{"formula": "platinum", "sg": "Fm-3m", "case": "(001) slab, thickness t = 5.9 Å", "xc": "r2SCAN+SOC", "theoretical bandgap [eV]": 0.00, "measured": "bulk Pt (Fm-3m): band gap 0 eV (a metal, no gap)"}
{"formula": "Ba2CaO9Ta3", "sg": "P-3m1", "xc": "SevenNet-l3i5 (machine-learned potential)", "G_VRH [GPa]": 65.83, "VRH Young's modulus [GPa]": 176.3, "maximum zone-centre vibrational frequency of the computational cell [cm-1]": 651.5, "ΔE_mix vs. Pm-3m BaTaO3 and Pm-3m CaTaO3 [meV per atom]": 3.645, "Poisson's ratio (Hill)": 0.339, "polycrystalline longitudinal sound velocity [km/s]": 5.790}
{"formula": "CuGaSTe", "sg": "R3m", "case": "(11-20) slab, thickness t = 4.0 Å", "xc": "AM05", "electron affinity [eV]": 3.43}
{"formula": "CSi3", "sg": "P3m1", "xc": "r2SCAN", "DOS within ~0.2 eV of E_F [states/eV per atom]": 0.207, "mean Fermi velocity ⟨v_F⟩ [10⁵ m/s]": 5.412}
{"formula": "V3MoO6", "sg": "R3", "xc": "WC", "remark": "doubtful", "maximum local spin moment [μ_B]": 1.366}
{"formula": "In5N2P3", "sg": "Cm", "case": "Ru_In (site 4 of 5), 1 in every 15 substituted", "xc": "PBEsol", "DOS within ~0.4 eV of E_F [states/eV per atom]": 0.138}
{"formula": "hP12-tungsten diboride", "xc": "r2SCAN", "lattice constant a [Å]": 3.012, "unit-cell edge length c [Å]": 13.98, "measured": "a = 2.985, c = 13.878 Å (W2B5 type, arc-melted, X-ray powder diffraction)"}
{"formula": "manganese phosphide", "sg": "Pnma", "case": "(100) slab, thickness t = 5.2 Å", "xc": "PBEsol", "workfunction [eV]": 4.95}
{"formula": "S3SeTi2", "sg": "P3m1", "case": "neutral V_Se, 24 atoms per supercell, pure elements as reference", "xc": "PBE+D3(BJ)", "energy of formation [eV]": 1.22}
{"formula": "BiSbSTe2", "sg": "R3m", "xc": "PBE+D3(BJ)", "hole effective mass (harmonic mean over directions) [m_e]": 0.157}
{"formula": "Cs4SeTe5", "sg": "Cm", "xc": "PW91", "hole effective mass (harmonic mean over directions) [m_e]": 1.853}
{"formula": "alpha-tantalum", "xc": "vdW-DF-cx", "DOS within ~0.4 eV of E_F [states/eV per atom]": 1.268}